DFT results

Formula	Symmetry	Functional	Heat of formation [eV atom⁻¹]
Zr₆BePb₂	P6̄2m	DFT-PBE	-0.2
AuSb₇Te₂	R3̄m	DFT-PBEsol	0.0